| crystal | symmetry | system | functional | result | experiment |
|---|---|---|---|---|---|
| AgGaClBr3 | P1 | - | DFT (PBEsol) | density 4.013 g cm⁻³; ⟨d$_{NN}$⟩ 2.337 Å; lattice parameter a 5.914 Å; b 6.003 Å; c lattice constant 6.717 Å; mean bond length between the Ag site and its 4 nearest neighbours 2.630 Å | - |
| Zr$_{4}$CdC$_{3}$ | #194 | - | r2SCAN meta-GGA | density 6.754 g cm⁻³; ⟨d$_{NN}$⟩ 2.402 Å; lattice parameter a 3.349 Å; c lattice constant 25.99 Å; mean radius of the first coordination shell around the zirconium site 2.340 Å | - |
| In$_{3}$Al$_{2}$Sb$_{3}$P$_{2}$ | #12 | - | DFT (PBEsol) | density 6.048 g cm⁻³; ⟨d$_{NN}$⟩ 2.651 Å; lattice parameter a 14.47 Å; b 3.664 Å; c lattice constant 10.38 Å; angle β between the conventional lattice vectors a and c 124.5 deg | - |
| CaV$_{2}$Se$_{4}$ | #62 | - | r2SCAN meta-GGA | density 5.116 g cm⁻³; ⟨d$_{NN}$⟩ 2.611 Å; lattice parameter a 11.74 Å; b 3.732 Å; c lattice constant 13.56 Å; mean bond length between the Se site and its 3 nearest neighbours 2.577 Å | - |
| VCo2Si | Fm-3m | - | DFT (PBEsol) | density 7.436 g cm⁻³; ⟨d$_{NN}$⟩ 2.426 Å; lattice parameter a 5.603 Å; mean bond length between the Si site and its 8 nearest neighbours 2.426 Å | a = 5.657 Å (Heusler) |
| LaTlTe$_{2}$ | #166 | - | r2SCAN meta-GGA | density 6.486 g cm⁻³; ⟨d$_{NN}$⟩ 3.312 Å; lattice parameter a 4.671 Å; c lattice constant 24.33 Å; mean bond length between the Te site and its 6 nearest neighbours 3.379 Å | - |
| Ba2MnB2O6 | C2/m | no spin | r2SCAN meta-GGA | density 5.577 g cm⁻³; ⟨d$_{NN}$⟩ 1.692 Å | - |
| CdGa4As4Se | Cm | - | HSE06 hybrid DFT | density 5.348 g cm⁻³; ⟨d$_{NN}$⟩ 2.474 Å; lattice parameter a 7.015 Å; b 4.049 Å; c lattice constant 17.00 Å; angle β between the conventional lattice vectors a and c 97.92 deg | - |
| ZnAl$_{2}$HfN$_{4}$ | #121 | - | DFT (PBEsol) | density 6.226 g cm⁻³; ⟨d$_{NN}$⟩ 1.942 Å; lattice parameter a 4.492 Å; c lattice constant 9.357 Å; mean bond length between the Hf site and its 4 nearest neighbours 2.037 Å | - |
| full-Heusler MnNi$_{2}$Sb | - | uniaxially strained by +2% along [001] | DFT (PBEsol) | density 9.183 g cm⁻³; ⟨d$_{NN}$⟩ 2.585 Å; minimum first-shell distance around Sb 2.585 Å; distance from antimony to the furthest atom in its first coordination sphere 2.585 Å; mean transverse strain ε$_{trans}$ -1.011 % | - |
| SnAsSe | #52 | - | r2SCAN+rVV10 | density 5.163 g cm⁻³; ⟨d$_{NN}$⟩ 2.518 Å; lattice parameter a 5.445 Å; b 10.86 Å; c lattice constant 11.86 Å; mean bond length between the Sn site and its 4 nearest neighbours 2.604 Å | - |
| Ta$_{3}$MoCo$_{2}$Cu$_{2}$ | #99 | - | r2SCAN meta-GGA | density 12.80 g cm⁻³; ⟨d$_{NN}$⟩ 2.582 Å; lattice parameter a 4.486 Å; c lattice constant 5.696 Å; mean bond length between the Ta site and its 14 nearest neighbours 2.872 Å | - |
| CeNiPb | #194 | - | DFT (PBEsol) | density 10.32 g cm⁻³; ⟨d$_{NN}$⟩ 2.808 Å; lattice parameter a 4.526 Å; c lattice constant 7.365 Å; mean bond length between the Pb site and its 3 nearest neighbours 2.613 Å | - |
| Pd$_{5}$Si | #65 | - | r2SCAN meta-GGA | density 10.50 g cm⁻³; ⟨d$_{NN}$⟩ 2.523 Å; lattice parameter a 2.922 Å; b 13.48 Å; c lattice constant 4.498 Å; mean bond length between the Pd site and its 12 nearest neighbours 2.811 Å | Pd5Si (monoclinic, P21): density 10.76 g/cm³ (calculated from X-ray cell) |
| V2Ag5 | I4/mmm | - | DFT (PBEsol) | density 9.753 g cm⁻³; ⟨d$_{NN}$⟩ 2.715 Å; lattice parameter a 2.717 Å; c lattice constant 29.59 Å; mean bond length between the V site and its 12 nearest neighbours 2.752 Å | - |
| FeCo$_{4}$Pt$_{6}$Rh | #25 | - | DFT (PBEsol) | density 16.32 g cm⁻³; ⟨d$_{NN}$⟩ 2.626 Å; lattice parameter a 2.675 Å; b 5.337 Å; c lattice constant 11.16 Å; mean bond length between the Rh site and its 12 nearest neighbours 2.691 Å | - |